Within DFT-LDA, HfPtNi2 [P4/mmm] is found to have a formation energy per atom of -0.77 eV/atom.

GeSi4C5 [Cm] was studied in PET-OMat-S (machine-learned potential), where its volume equals 11.4 Å³ per atom.